First-principles data

monoclinic Ca5Ag in No. 12 was studied in HSE06, where its density of states within about 0.4 eV of the Fermi level equals 0.832 states/eV per atom.

Within HSE06, a (101) film of LaYAu4 (about 10 Å thick, with Cu for the outermost Au) is found to have a work function of 3.54 eV.